DFT results

When F on O's site next to Sc on Hf's site in monoclinic HfO2 [P21/c] (charge 0, on the O site with 3 Hf at 2.04 to 2.14 Å) is calculated with DFT (r2SCAN), the net Bader charge of one oxygen atom located 2.2 Å from the center of the defect, for the lower-valued of 2 kinds of site there is -1.35 e, the mean Bader charge on the 2 O atoms in the higher-valued of 2 groups at 2.2 Å from the defect centre is -1.29 e, the Q_O (Bader, single atom at r = 2.6 Å from the defect centre) is -1.35 e, the Q_O (Bader, single atom at r = 2.8 Å from the defect centre) is -1.35 e, the Q_Hf (Bader, single atom at r = 2.8 Å from the defect centre) is 2.65 e and the Q_Hf (Bader, single atom at r = 3.1 Å from the defect centre) is 2.65 e. When Ta on Zr's site next to interstitial H in monoclinic ZrO2 [P21/c] (charge -1, C1 symmetry, local vibrational mode: the 2nd highest of 3) is calculated with DFT (r2SCAN), the Δω_harm (H→D at the defect) is -345.8 1/cm and the ratio of harmonic wavenumbers before and after replacing the H atom in the defect with deuterium is 1.376. We ran hybrid DFT (HSE06) on an O atom (bonded to 4 Hf at 2.11 to 2.19 Å; 3.1 Å from the defect's centre; 2.7 Å into the monoclinic HfO2 from the interface) at an O vacancy (charge -2; 3.5 Å into the monoclinic HfO2 from the interface) in a stack of monoclinic HfO2(001) on amorphous SiO2 (remark: one small model of the interface) and found that its ground-state intrinsic atomic orbital charge q_IAO of O is -0.77 e. We ran HSE06 ΔSCF on r2SCAN+rVV10 geometries on a surface Zn atom (bonded to 3 O, and to N of the adsorbate; 1.1 Å below the adsorbate-free surface's top heavy atom; one of 2 alike) beside the adsorbed product of the step O-H* + ZrCp(NMe2)3 → O-Zr(C5H5)(NMe2)2* + HNMe2 on hydroxylated wurtzite ZnO(0001), with 5.6 bridging OH per nm² (coverage 0.92 per nm²) (remark: its lab check passed, but had no case like this; the slab has an unscreened polarization field; the slab's own field lowers the top's lines by roughly 0.2 eV against the substrate's; the product may have lower forms) and found that its Zn 2p3/2 BE shift from the substrate signal is 0.07 eV.